Relaxed structures from a DFT study of these cases:
- the reaction La* + SMe2(g) → La(SMe2)* at a top La atom (originally bonded to 8 Cl) on LaCl3(10-10)
- the reaction La(SMe2)* + 3 Cl* → La vacancy + LaCl3(SMe2)(g) at a top La atom (originally bonded to 8 Cl) on LaCl3(10-10)
- the reaction La* + 3 Cl* → La vacancy + LaCl3(g) at a top La atom (originally bonded to 8 Cl) on LaCl3(10-10)
- the reaction La* + 3 Cl* + SMe2(g) → La vacancy + LaCl3(SMe2)(g) at a top La atom (originally bonded to 8 Cl) on LaCl3(10-10)
- the etch reaction LaCl3(s) + SMe2(g) → LaCl3(SMe2)(g) of bulk LaCl3 (P63/m)
- a top La atom (originally bonded to 8 Cl) carrying 1 SMe2 on LaCl3(10-10)

They can include metastable forms and reference structures, such as a clean host or a free molecule. Learned potentials proposed many of the starting structures, and made any amorphous part.

A slab (C2Cl72H6La24S), relaxed in r2SCAN+rVV10 with the first 24 atoms held:
105
Lattice="14.9225 0 0 7.4612 13.1115 0 0 0 32.5" pbc="T T F"
Cl 4.605 1.092 6.001
Cl 12.065 1.092 6
Cl 4.604 5.463 6
Cl 12.065 5.463 6
Cl 12.065 9.834 6
Cl 19.526 9.833 6.001
Cl 1.692 1.092 7.381
Cl 9.152 1.092 7.381
Cl 9.153 5.463 7.381
Cl 16.614 5.463 7.381
Cl 9.153 9.833 7.381
Cl 16.614 9.833 7.381
La 3.735 3.277 7.649
La 11.196 3.277 7.649
La 11.196 7.648 7.649
La 18.657 7.647 7.649
La 11.196 12.018 7.649
La 18.657 12.018 7.649
Cl 6.613 3.278 7.957
Cl 14.074 3.277 7.956
Cl 6.613 7.648 7.957
Cl 14.074 7.648 7.956
Cl 14.074 12.018 7.957
Cl 21.535 12.018 7.956
Cl 4.499 1.092 9.486
Cl 11.957 1.092 9.48
Cl 4.498 5.458 9.485
Cl 11.959 5.464 9.485
Cl 11.959 9.837 9.485
Cl 19.42 9.832 9.485
La 7.431 1.092 9.777
La 14.887 1.092 9.766
La 7.43 5.455 9.771
La 14.887 5.462 9.765
La 7.425 9.833 9.765
La 14.891 9.84 9.77
Cl 1.931 3.275 9.97
Cl 9.4 3.275 9.971
Cl 9.395 7.647 9.97
Cl 16.856 7.649 9.97
Cl 9.392 12.021 9.97
Cl 16.862 12.021 9.971
Cl 6.299 3.27 11.395
Cl 13.734 3.268 11.38
Cl 6.285 7.636 11.375
Cl 13.746 7.659 11.376
Cl 13.76 12.026 11.395
Cl 21.195 12.028 11.381
Cl 1.156 1.093 12.476
Cl 8.645 1.092 12.489
Cl 8.639 5.454 12.476
Cl 16.086 5.455 12.459
Cl 8.624 9.841 12.459
Cl 16.1 9.842 12.476
Cl 12.972 5.479 13.844
Cl 20.433 9.816 13.844
Cl 5.538 1.092 13.909
Cl 12.971 1.093 13.947
Cl 5.524 5.443 13.882
Cl 12.984 9.853 13.882
La 7.514 3.267 14.113
La 14.929 3.279 14.074
La 7.48 7.646 14.067
La 14.941 7.65 14.067
La 7.468 12.018 14.073
La 14.975 12.028 14.113
Cl 17.875 7.621 14.342
Cl 10.414 7.675 14.342
Cl 2.946 3.262 14.37
Cl 10.419 3.261 14.426
Cl 10.406 12.035 14.37
Cl 17.88 12.034 14.427
Cl 0.818 1.093 15.924
Cl 8.288 5.487 15.897
Cl 15.762 5.465 15.882
Cl 8.3 9.83 15.882
Cl 15.75 9.809 15.897
Cl 8.328 1.092 15.96
La 3.709 1.092 16.206
La 3.716 5.453 16.188
La 11.166 5.495 16.161
La 11.176 9.843 16.189
La 18.628 9.8 16.162
La 11.238 1.092 16.386
Cl 13.222 3.358 16.446
Cl 20.684 11.939 16.444
Cl 5.751 3.277 16.494
Cl 5.755 7.644 16.459
Cl 13.216 7.651 16.459
Cl 13.211 12.018 16.494
Cl 17.767 7.615 17.845
Cl 10.306 7.68 17.844
Cl 2.821 3.269 17.862
Cl 10.306 3.414 17.897
Cl 17.772 11.881 17.899
Cl 10.281 12.026 17.862
H 14.355 2.467 18.996
H 21.85 12.887 18.976
S 12.38 1.094 19.252
H 20.426 11.921 19.434
H 12.904 3.391 19.454
C 13.47 2.479 19.63
C 20.968 12.846 19.615
H 13.751 2.42 20.681
H 21.252 12.904 20.665

A slab (C2Cl72H6La24S), relaxed in r2SCAN+rVV10 with the first 24 atoms held:
105
Lattice="14.9225 0 0 7.4612 13.1115 0 0 0 32.5" pbc="T T F"
Cl 4.605 1.092 6.001
Cl 12.065 1.092 6
Cl 4.604 5.463 6
Cl 12.065 5.463 6
Cl 12.065 9.834 6
Cl 19.526 9.833 6.001
Cl 1.692 1.092 7.381
Cl 9.152 1.092 7.381
Cl 9.153 5.463 7.381
Cl 16.614 5.463 7.381
Cl 9.153 9.833 7.381
Cl 16.614 9.833 7.381
La 3.735 3.277 7.649
La 11.196 3.277 7.649
La 11.196 7.648 7.649
La 18.657 7.647 7.649
La 11.196 12.018 7.649
La 18.657 12.018 7.649
Cl 6.613 3.278 7.957
Cl 14.074 3.277 7.956
Cl 6.613 7.648 7.957
Cl 14.074 7.648 7.956
Cl 14.074 12.018 7.957
Cl 21.535 12.018 7.956
Cl 4.499 1.092 9.485
Cl 11.957 1.092 9.479
Cl 4.498 5.458 9.485
Cl 11.958 5.464 9.485
Cl 11.959 9.837 9.485
Cl 19.419 9.832 9.485
La 7.431 1.092 9.778
La 14.887 1.092 9.767
La 7.43 5.456 9.771
La 14.886 5.462 9.765
La 7.425 9.834 9.765
La 14.891 9.84 9.771
Cl 1.931 3.275 9.97
Cl 9.4 3.275 9.971
Cl 9.395 7.647 9.97
Cl 16.856 7.648 9.97
Cl 9.393 12.02 9.97
Cl 16.862 12.021 9.971
Cl 6.298 3.27 11.395
Cl 13.734 3.267 11.381
Cl 6.285 7.637 11.375
Cl 13.746 7.659 11.375
Cl 13.76 12.026 11.395
Cl 21.195 12.028 11.381
Cl 1.155 1.092 12.476
Cl 8.645 1.093 12.489
Cl 8.639 5.453 12.476
Cl 16.085 5.455 12.459
Cl 8.624 9.841 12.459
Cl 16.1 9.842 12.476
Cl 12.971 5.479 13.844
Cl 20.432 9.817 13.844
Cl 5.538 1.092 13.909
Cl 12.971 1.092 13.949
Cl 5.523 5.443 13.882
Cl 12.984 9.853 13.882
La 7.513 3.268 14.113
La 14.929 3.278 14.074
La 7.48 7.646 14.067
La 14.94 7.65 14.067
La 7.468 12.017 14.075
La 14.974 12.028 14.113
Cl 17.875 7.621 14.341
Cl 10.413 7.675 14.341
Cl 2.946 3.262 14.37
Cl 10.419 3.26 14.427
Cl 10.407 12.034 14.371
Cl 17.88 12.035 14.425
Cl 0.818 1.092 15.924
Cl 8.289 5.487 15.896
Cl 15.76 5.466 15.882
Cl 8.3 9.83 15.881
Cl 15.75 9.808 15.895
Cl 8.326 1.093 15.959
La 3.709 1.092 16.206
La 3.714 5.452 16.189
La 11.167 5.495 16.161
La 11.176 9.843 16.189
La 18.627 9.8 16.161
La 11.236 1.092 16.385
Cl 13.223 3.356 16.446
Cl 20.682 11.939 16.448
Cl 5.75 3.278 16.494
Cl 5.755 7.644 16.459
Cl 13.216 7.651 16.459
Cl 13.212 12.019 16.494
Cl 17.767 7.616 17.844
Cl 10.305 7.68 17.843
Cl 2.821 3.27 17.861
Cl 10.31 3.416 17.897
Cl 17.761 11.88 17.893
Cl 10.283 12.025 17.862
H 14.377 2.388 18.984
H 21.788 12.81 19.018
S 12.359 1.085 19.256
H 12.958 3.365 19.433
H 20.326 11.896 19.462
C 13.494 2.437 19.619
C 20.897 12.803 19.644
H 13.775 2.382 20.67
H 21.168 12.86 20.698

A slab (C2Cl72H6La24S), relaxed in r2SCAN+rVV10 with the first 24 atoms held:
105
Lattice="14.9225 0 0 7.4612 13.1115 0 0 0 32.5" pbc="T T F"
Cl 4.605 1.092 6.001
Cl 12.065 1.092 6
Cl 4.604 5.463 6
Cl 12.065 5.463 6
Cl 12.065 9.834 6
Cl 19.526 9.833 6.001
Cl 1.692 1.092 7.381
Cl 9.152 1.092 7.381
Cl 9.153 5.463 7.381
Cl 16.614 5.463 7.381
Cl 9.153 9.833 7.381
Cl 16.614 9.833 7.381
La 3.735 3.277 7.649
La 11.196 3.277 7.649
La 11.196 7.648 7.649
La 18.657 7.647 7.649
La 11.196 12.018 7.649
La 18.657 12.018 7.649
Cl 6.613 3.278 7.957
Cl 14.074 3.277 7.956
Cl 6.613 7.648 7.957
Cl 14.074 7.648 7.956
Cl 14.074 12.018 7.957
Cl 21.535 12.018 7.956
Cl 4.499 1.092 9.485
Cl 11.958 1.092 9.48
Cl 4.498 5.459 9.485
Cl 11.958 5.463 9.485
Cl 11.959 9.837 9.485
Cl 19.419 9.833 9.485
La 7.431 1.092 9.775
La 14.887 1.092 9.768
La 7.43 5.457 9.77
La 14.886 5.461 9.766
La 7.425 9.835 9.766
La 14.891 9.839 9.77
Cl 1.931 3.275 9.97
Cl 9.4 3.275 9.97
Cl 9.395 7.648 9.97
Cl 16.856 7.648 9.969
Cl 9.393 12.02 9.97
Cl 16.861 12.021 9.97
Cl 6.297 3.27 11.393
Cl 13.736 3.267 11.386
Cl 6.284 7.638 11.375
Cl 13.746 7.658 11.375
Cl 13.758 12.025 11.393
Cl 21.197 12.029 11.386
Cl 1.155 1.092 12.476
Cl 8.646 1.092 12.483
Cl 8.639 5.454 12.474
Cl 16.087 5.456 12.46
Cl 8.625 9.84 12.46
Cl 16.101 9.841 12.474
Cl 12.973 5.478 13.847
Cl 20.435 9.818 13.847
Cl 5.536 1.092 13.904
Cl 5.524 5.446 13.88
Cl 12.985 9.851 13.88
Cl 12.977 1.092 13.965
La 7.513 3.267 14.107
La 14.937 3.281 14.081
La 7.48 7.646 14.066
La 14.942 7.65 14.066
La 7.475 12.014 14.082
La 14.974 12.029 14.107
Cl 17.877 7.627 14.343
Cl 10.416 7.669 14.342
Cl 2.95 3.267 14.367
Cl 10.425 3.262 14.419
Cl 10.411 12.029 14.367
Cl 17.886 12.034 14.419
Cl 0.823 1.092 15.907
Cl 8.326 1.092 15.943
Cl 8.286 5.486 15.895
Cl 15.767 5.473 15.882
Cl 8.306 9.824 15.882
Cl 15.748 9.81 15.895
La 3.706 1.092 16.204
La 3.72 5.453 16.189
La 11.161 5.492 16.162
La 11.181 9.843 16.189
La 18.621 9.804 16.162
La 11.24 1.092 16.375
Cl 5.756 3.276 16.487
Cl 13.225 3.392 16.471
Cl 5.754 7.648 16.458
Cl 13.215 7.648 16.459
Cl 20.685 11.904 16.471
Cl 13.217 12.02 16.487
Cl 17.769 7.623 17.848
Cl 10.307 7.673 17.848
Cl 2.83 3.279 17.857
Cl 10.277 3.374 17.882
Cl 17.737 11.922 17.881
Cl 10.292 12.018 17.856
S 13.134 1.092 18.834
H 13.021 3.385 19.392
H 20.463 11.914 19.4
C 12.853 2.473 19.958
C 20.303 12.83 19.963
H 11.834 2.467 20.342
H 19.284 12.846 20.346
H 13.575 2.411 20.771
H 21.026 12.888 20.775

A molecule (C2Cl3H6LaS), relaxed in r2SCAN+rVV10:
13
C2Cl3H6LaS
La -1.474 -1.792 -0.845
Cl -3.268 -1.395 1.01
Cl 0.352 -3.655 -0.76
Cl -1.169 0.106 -2.625
S 0.317 -0.228 0.909
C 1.726 0.092 -0.176
C -0.499 1.384 0.901
H 2.234 -0.86 -0.319
H 1.384 0.477 -1.136
H 2.4 0.797 0.307
H -1.432 1.266 1.449
H 0.135 2.111 1.407
H -0.707 1.698 -0.121
